Simulation summary

- CoPdGe₂(100) slab (Pmn2₁, orthorhombic), 10.2 Å thick film: revPBE DOS near E_F (about ±0.2 eV) 0.499 states/eV per atom
- TiNbCu₂(110) slab (P4mm, tetragonal), 8.8 Å thick film: WC DOS near E_F (about ±0.2 eV) 0.940 states/eV per atom
- Sn₄P₃ (tetratin triphosphide) (R-3m, rhombohedral): PBE+D3 (remark: doubtful) DOS near E_F (about ±0.2 eV) 0.305 states/eV per atom
- Zr₂CO(10-10) slab (R-3m, rhombohedral), 5.7 Å thick film: DFT-PBE DOS near E_F (about ±0.2 eV) 0.595 states/eV per atom
- B1 yttrium arsenide: DFT (LDA) DOS near E_F (about ±0.2 eV) 0.119 states/eV per atom
- B2 IrAl (Pm-3m), (110) surface, 16.9 Å film: DFT-r2SCAN DOS near E_F (about ±0.2 eV) 0.220 states/eV per atom
- ordered Ta₀.₅Nb₀.₅C(110) slab (P4/mmm, tetragonal), 6.7 Å thick film: DFT-PBEsol (remark: doubtful) DOS near E_F (about ±0.2 eV) 0.410 states/eV per atom
- L12 LuGa₃(111) slab, 7.2 Å thick film: DFT-r2SCAN (remark: doubtful) DOS near E_F (about ±0.2 eV) 0.480 states/eV per atom
- Mg2LaNi (Cmcm): DFT-PBEsol DOS near E_F (about ±0.2 eV) 0.608 states/eV per atom
- NbMo (Cmmm), (010) surface, 6.9 Å film: AM05 DOS near E_F (about ±0.2 eV) 1.130 states/eV per atom
- ZrTiN2 (R-3m), (10-10) surface, 5.4 Å film: DFT-PBEsol DOS near E_F (about ±0.2 eV) 0.569 states/eV per atom
- VNi₂, (001)-oriented film, roughly 8 angstroms thick: DFT-r2SCAN DOS near E_F (about ±0.2 eV) 1.362 states/eV per atom
- SrAl₂Si₂(10-11) slab (P-3m1, trigonal), 6.5 Å thick film: DFT-PBEsol (remark: doubtful) DOS near E_F (about ±0.2 eV) 0.068 states/eV per atom
- TiTa(010) slab (Cmmm, orthorhombic), 9.3 Å thick film: DFT-PBEsol DOS near E_F (about ±0.2 eV) 1.897 states/eV per atom
- ordered Hf₀.₅Ti₀.₅Si₂ (F222, orthorhombic): optB88-vdW DOS near E_F (about ±0.2 eV) 0.338 states/eV per atom
- ordered W₀.₅Mo₀.₅C(10-10) slab (P-3m1, trigonal), 7.6 Å thick film: DFT-PBE DOS near E_F (about ±0.2 eV) 0.381 states/eV per atom
- MoGeSi (Fdd2), (010) surface, 8.8 Å film: DFT (LDA) DOS near E_F (about ±0.2 eV) 0.618 states/eV per atom
- NiAs-type vanadium phosphide(10-10) slab, 8.0 Å thick film: DFT-PBEsol DOS near E_F (about ±0.2 eV) 0.907 states/eV per atom
- ordered Ta₀.₅Nb₀.₅WMo(010) slab (Amm2, orthorhombic), 6.8 Å thick film: DFT-PBE DOS near E_F (about ±0.2 eV) 0.897 states/eV per atom
- Cr (chromium), (001)-oriented film, ~10 Å thick, outermost Cr replaced by Fe: DFT-PBE (remark: doubtful) DOS near E_F (about ±0.2 eV) 0.958 states/eV per atom, spin polarization near the Fermi level -25.20 %, maximum spin magnetic moment on a single atom 2.571 μB
- CoMnP2, (010) film, about 10 Å thick (on the ordered crystal's own axes), with As for the outermost P: DFT-PBEsol DOS near E_F (about ±0.2 eV) 0.747 states/eV per atom, spin polarization near the Fermi level -2.74 %, maximum spin magnetic moment on a single atom 2.342 μB
- MoCoSi(100) slab (Pnma, orthorhombic), 12.1 Å thick film: DFT-PBE DOS near E_F (about ±0.2 eV) 0.964 states/eV per atom
- ordered In₀.₅Ga₀.₅Bi(001) slab (P4₂/nmc, tetragonal), 4.9 Å thick film: PW91 (remark: doubtful) DOS near E_F (about ±0.2 eV) 0.364 states/eV per atom
- TiVTe₄ (P2/m, monoclinic): DFT (LDA) DOS near E_F (about ±0.2 eV) 0.680 states/eV per atom, spin polarization near the Fermi level 32.96 %, maximum spin magnetic moment on a single atom 0.947 μB